We ran r2SCAN on an In atom (bonded to 6 O; 3.85 Å from the defect) at interstitial H (charge +1; as a hydroxyl; nearest metals Zn at 2.6 Å, Ga at 2.7 Å, In at 2.7 Å, Zn at 2.7 Å and Zn at 2.8 Å) in InGaZnO4 quenched into the amorphous state at 270 K ps⁻¹ (remark: such values missed their lab check, which had only other elements; a learned potential made the glass; the sign means little, as η is near 1) and found that its QCC C_Q for In-115 is 148 MHz and its EFG tensor asymmetry is 0.98.